DFT results

bare Cu(111) versus methylated amorphous SiO2 (a model of SiOCH), with 2.8 Si-CH3 and 1.4 OH per nm², initial uptake of Si2Cl6 with no inhibitor, precursor at 10 Pa / transition-state theory on rev-vdW-DF2//r2SCAN+rVV10 (no better than guessing on published processes) (remark: this method missed its lab check on sticking probabilities; first steps on ideal surfaces, not a film's selectivity; one patch of a glass that a learned potential made; the slab may have a lower form; this approach missed its lab check on selectivity; uptake on Cu(111) may be too low) / log10 of the uptake rate ratio of Cu(111) to SiOCH at 250 °C 2.0 / log10 of the uptake rate ratio of Cu(111) to SiOCH at 400 °C 1.8